Q: What does transition-state theory on r2SCAN+rVV10 give for the reaction [C6H5N]H* + MoCl5 → [C6H5N]MoCl4* + HCl at a full inhibitor layer of aniline (bound by aniline → C6H6N* + H*; 1.4 per nm²), less one molecule per cell, on dried a-SiO2 with strained, exposed Si sites and 1.4 free OH/nm² (1.45 nm² cell, gas at 10 Pa) (remark: not checked against measurements; one patch of a glass that a learned potential made; the slab has a lower form; with estimated vibrations)?
A: The log10(A / s⁻¹) for the reaction from the adsorbed state at 400 °C is 13.2 and the base-10 logarithm of the unimolecular rate constant from the adsorbed state in s⁻¹ at 400 °C is -1.3.